Simulation summary

transition-state theory on r2SCAN+rVV10 predicts that the etch step (*Ge)3Ge(NH2) + H2O(g) → (*Ge)2Ge(NH2)(OH) + *GeH (H2O breaking the Ge-Ge back bond) on H/Ge(111) at a coverage of one H on every top-layer Ge atom (simulation box with 1.25 nm² in-plane area) (remark: this method missed its lab check on barriers) has a log10 of the rate of crossing the barrier in s⁻¹ (from the gas at 1 Torr, per free site, 25 °C) of -26.6, a log10 of the rate of crossing the barrier in s⁻¹ (from the gas at 1 Torr, per free site, 250 °C) of -14.4, a log10 of the rate of crossing the barrier in s⁻¹ (from the gas at 1 Torr, per free site, 600 °C) of -7.8, a log10 of the rate constant of crossing the barrier in s⁻¹ (from the adsorbed state, 25 °C) of -22.6, a log10 of the rate constant of crossing the barrier in s⁻¹ (from the adsorbed state, 250 °C) of -8.5 and a log10 of the rate constant of crossing the barrier in s⁻¹ (from the adsorbed state, 600 °C) of -1.0.
transition-state theory on HSE06-D3(BJ)//r2SCAN+rVV10 predicts that the reaction O-VO(OiPr)2* + H2O → O-VO(OH)(OiPr)* + iPrOH (co-reactant's ligand exchange; following O-H* + VO(OiPr)3 → O-VO(OiPr)2* + iPrOH; the grafted V is bonded to one O of the surface) on α-cristobalite SiO₂(101) with 4.9 single Si-OH groups per nm² (slab model with a 1.63 nm² lateral cell) (remark: r2SCAN+rVV10 missed its lab check on barriers; the products lie above the transition state; the reference surface relaxed to a lower form) has a log10 of the rate of crossing the barrier in s⁻¹ (from the gas at 1 Torr, per free site, 100 °C) of -0.8, a log10 of the rate of crossing the barrier in s⁻¹ (from the gas at 1 Torr, per free site, 200 °C) of -0.5, a log10 of the rate of crossing the barrier in s⁻¹ (from the gas at 1 Torr, per free site, 300 °C) of -0.3, a log10 of the rate of crossing the barrier in s⁻¹ (from the gas at 1 Torr, per free site, 400 °C) of -0.2, a log10 of the rate constant of crossing the barrier in s⁻¹ (from the adsorbed state, 100 °C) of 1.7 and a log10 of the rate constant of crossing the barrier in s⁻¹ (from the adsorbed state, 200 °C) of 3.7.
transition-state theory on r2SCAN+rVV10 predicts that the etch step Cl2(g) → Cl (on a further Si) + Cl (on a further Si and its neighbour Si), with the surface's Si-Si parted (the first reaction of Cl2 near the C-Si dimer bond of (*Si)2(*SiCl)CCl; C in place of the reacting Si atom) on Si(100)-2×1 with the dangling bond of every dimer atom saturated by one Cl (simulation box with 1.18 nm² in-plane area) (remark: this method missed its lab check on barriers; a higher saddle may lie on the way; a lower path may exist; another bond may react more easily) has a log10 of the rate of crossing the barrier in s⁻¹ (from the gas at 1 Torr, per free site, 25 °C) of -3.6, a log10 of the rate of crossing the barrier in s⁻¹ (from the gas at 1 Torr, per free site, 250 °C) of -1.1, a log10 of the rate of crossing the barrier in s⁻¹ (from the gas at 1 Torr, per free site, 600 °C) of 0.4, a log10 of the rate constant of crossing the barrier in s⁻¹ (from the adsorbed state, 25 °C) of 3.1 and a log10 of the rate constant of crossing the barrier in s⁻¹ (from the adsorbed state, 250 °C) of 6.6.